First-principles data

According to r2SCAN, Al5P3S3 (Pmm2) (remark: signs depend on the cell's orientation) has an electrons' part of the Pockels coefficient (r13) of -1.21 pm/V. According to r2SCAN, cubic AlP (remark: signs depend on the cell's orientation) has an electrons' part of the Pockels coefficient (r41) of -1.27 pm/V. At the r2SCAN level, tetragonal AlPO4 (I-4) (remark: signs depend on the cell's orientation) shows an electrons' part of the Pockels coefficient (r13) of -0.11 pm/V and an electrons' part of the Pockels coefficient (r51) of -0.11 pm/V. At the r2SCAN level, trigonal SiC (P3m1) (remark: signs depend on the cell's orientation) shows an electrons' part of the Pockels coefficient (r22) of 0.46 pm/V and an electrons' part of the Pockels coefficient (r33) of -0.87 pm/V.